Computed values

At the r²SCAN level, Mg6ZrBi in Amm2 shows a σ_abs/V for a small spherical nanoparticle in water at λ = 400–700 nm of 12 μm²/μm³ and a σ_abs/V for a small spherical nanoparticle in water at λ = 700–1350 nm of 3.4 μm²/μm³.
At the r2SCAN+U+rVV10 level, Cs2CuBr2Cl2 in Cmce shows a number of electrons in occupied 3p states per Cl atom of 5.6 and a centroid of the occupied Cl 3p PDOS (E_VBM = 0) of -1.79 eV.